## Au2HfSSe2 (C2/m)
OFR2 results
remark: doubtful
mean electron mass: 0.45 m_e

## orthorhombic CdCoF5 (No. 71), shear strain of +3.6% between the [010] and [001] directions
v2-sregTM results
largest spin moment on one atom: 3.214 μB

## cubic MgZrPd2 (No. 225)
r²SCAN results
elastic constant C44: 48.83 GPa
Poisson's ratio (Hill average): 0.366
longitudinal speed of sound in a polycrystal: 4.826 km/s
transverse speed of sound in a polycrystal: 2.221 km/s
elastic Debye temperature: 288.0 K

## rhombohedral Sb2Te3 (No. 166), biaxial ε∥ = +0.75%, (10-10) plane
rev-vdW-DF2 results
density of states within about 0.2 eV of the Fermi level: 0.261 states/eV per atom
energy relative to the unstrained cell: 0.466 meV/atom
mean in-plane stress, positive in tension: 0.382 GPa

## orthorhombic InAl3PSb3 (No. 25)
MACE-MPA-0 (machine-learned potential) results
lowest optical phonon at the zone centre (negative if imaginary): 44.89 cm⁻¹

## hexagonal V4GaC2As (No. 187)
RPA@r²SCAN results
energy of formation: -0.56 eV/atom

## monoclinic VSn2S3Te2Se (No. 8)
MS0 results
remark: doubtful: it includes the strain energy of another functional's geometry
energy of formation: -0.38 eV/atom

## tetragonal Sc5SiTe4 (No. 87), biaxial ε∥ = +1.5%, (001) plane
PET-OMAD-S (machine-learned potential) results
energy relative to the unstrained cell: 5.525 meV/atom
mean in-plane stress, positive in tension: 2.391 GPa